r²SCAN predicts that neutral antisite As on the P sublattice (As_P) (site 2 of 2) in La6As2P3S (space group C2/m) (36-atom supercell, elemental reference states) has a formation energy of 0.02 eV.